{"formula": "gas-phase dissociative ionization e⁻ + Nb(NMe2)5 → Nb(NMe2)4 + NMe2⁺ + 2 e⁻", "xc": "PBE0-D3(BJ)//ωB97X-D3(BJ)", "remark": "not checked against measurements; a ground state's spin is unsure; the ion is taken intact, though it has a lower isomer", "thermodynamic threshold (T = 0 K) [eV]": 10.67}
{"formula": "bilayer of α-In2Se3-type In2S3 (fourfold side down) sliding from AbBcA BaAcB to AbBcA CbBaC stacking", "case": "registry given bottom first, anions in caps", "xc": "optB86b-vdW", "remark": "not checked against measurements; rough, as the gap is nearly or fully closed; a layer's own planes slip at some shifts, so it may keep its form only by symmetry; sensitive to the choice of valence shells; a change to the β form may be easier than sliding", "sliding barrier (out of AbBcA BaAcB stacking) [meV per unit cell]": 21.37, "sliding barrier per area (out of AbBcA BaAcB stacking) [meV/Å²]": 1.638, "sliding barrier (out of AbBcA CbBaC stacking) [meV per unit cell]": 21.03}